DFT results

DFT (r2SCAN) gives LaSc<sub>5</sub> in R32 a Bader volume averaged over La sites of 42.5 Å^3 and a Bader volume averaged over Sc sites of 22.1 Å^3.
DFT (r2SCAN) gives Zr<sub>4</sub>InC<sub>3</sub> in P6<sub>3</sub>/mmc a Bader volume averaged over Zr sites of 13.0 Å^3, a Bader volume averaged over In sites of 29.4 Å^3 and a Bader volume averaged over C sites of 14.9 Å^3.
DFT (r2SCAN) gives RhZn6 in Cmmm a Bader volume averaged over Rh sites of 18.2 Å^3 and a Bader volume averaged over Zn sites of 14.2 Å^3.
r2SCAN+rVV10 predicts that LiSrSb in Pnma has a Bader volume averaged over Li sites of 4.1 Å^3, a Bader volume averaged over Sr sites of 21.2 Å^3 and a Bader volume averaged over Sb sites of 56.2 Å^3.
DFT (r2SCAN) gives Na<sub>2</sub>Zn<sub>2</sub>O<sub>3</sub> in P4<sub>3</sub>2<sub>1</sub>2 a Bader volume averaged over Na sites of 8.6 Å^3, a Bader volume averaged over Zn sites of 11.4 Å^3 and a Bader volume averaged over O sites of 16.2 Å^3.
DFT (r2SCAN) gives Lu(SeO3)F in P21/c a Bader volume averaged over Lu sites of 11.5 Å^3, a Bader volume averaged over Se sites of 13.3 Å^3, a Bader volume averaged over O sites of 13.5 Å^3 and a Bader volume averaged over F sites of 12.3 Å^3.
DFT (r2SCAN) gives Sr3OS2 in P-3m1 a Bader volume averaged over Sr sites of 18.4 Å^3, a Bader volume averaged over O sites of 20.6 Å^3 and a Bader volume averaged over S sites of 33.3 Å^3.
DFT (r2SCAN) gives ReGe<sub>2</sub> in C2/m a Bader volume averaged over Re sites of 17.2 Å^3 and a Bader volume averaged over Ge sites of 15.5 Å^3.
DFT (r2SCAN) gives SrZnOTe in Pnma a Bader volume averaged over Sr sites of 19.2 Å^3, a Bader volume averaged over Zn sites of 14.0 Å^3, a Bader volume averaged over O sites of 16.3 Å^3 and a Bader volume averaged over Te sites of 45.4 Å^3.
DFT (r2SCAN) gives Lu2MoO6 in I41/acd a Bader volume averaged over Lu sites of 11.8 Å^3, a Bader volume averaged over Mo sites of 9.3 Å^3 and a Bader volume averaged over O sites of 12.9 Å^3.
r2SCAN+U predicts that Mg<sub>14</sub>NiVO<sub>16</sub> in P4/mmm has a Bader volume averaged over Mg sites of 4.5 Å^3, a Bader volume averaged over Ni sites of 8.7 Å^3, a Bader volume averaged over V sites of 9.3 Å^3 and a Bader volume averaged over O sites of 13.7 Å^3.
r2SCAN+rVV10 gives Ba<sub>2</sub>ZnSnS<sub>5</sub> in Cmc2<sub>1</sub> a Bader volume averaged over Ba sites of 25.8 Å^3, a Bader volume averaged over Zn sites of 13.6 Å^3, a Bader volume averaged over Sn sites of 15.4 Å^3 and a Bader volume averaged over S sites of 29.2 Å^3.
r2SCAN+rVV10 gives C<sub>9</sub>H<sub>14</sub>Br<sub>2</sub>O<sub>2</sub> in P-1 a Bader volume averaged over C sites of 7.6 Å^3, a Bader volume averaged over H sites of 6.6 Å^3, a Bader volume averaged over O sites of 13.5 Å^3 and a Bader volume averaged over Br sites of 35.2 Å^3.
DFT (r2SCAN) gives Na3RhO4 in P2/c a Bader volume averaged over Na sites of 7.8 Å^3, a Bader volume averaged over Rh sites of 10.7 Å^3 and a Bader volume averaged over O sites of 14.5 Å^3.
r2SCAN+rVV10 predicts that NaBa<sub>4</sub>P<sub>3</sub>O in I4/mcm has a Bader volume averaged over Na sites of 11.7 Å^3, a Bader volume averaged over Ba sites of 27.7 Å^3, a Bader volume averaged over P sites of 37.3 Å^3 and a Bader volume averaged over O sites of 17.6 Å^3.
DFT (r2SCAN) predicts that Zr2Rh5ZnB2 in P4/mbm, no. 127 has a Bader volume averaged over Zr sites of 12.4 Å^3, a Bader volume averaged over Rh sites of 16.4 Å^3, a Bader volume averaged over Zn sites of 11.9 Å^3 and a Bader volume averaged over B sites of 7.6 Å^3.